Within rev-vdW-DF2, the band of the O-H stretch of OH bonded to Si (one mode per cell) at the reacting site after the step O-H* + O-HfI3* → (O)2HfI2* + HI (earlier: HfI4 binds at O-H and loses I as HI) on OH-terminated amorphous SiO₂ (4.1 OH nm⁻²) (cell covering 1.5 square nanometres) (remark: such values missed their lab check in r2SCAN+rVV10; one small patch, and a learned potential made the glass; the product may have lower forms) is found to have a harmonic frequency ω of 3653 cm⁻¹.